DFT results

At the r2SCAN+SOC level, tetragonal Ta₄AlPb (I422) shows a density of states N(E) averaged over approximately E_F ± 0.2 eV of 0.678 states/eV per atom.
According to MS2, tetragonal MgIr₂CoC (P4/mmm) has a net magnetic moment μ of 0.3 μ_B/atom.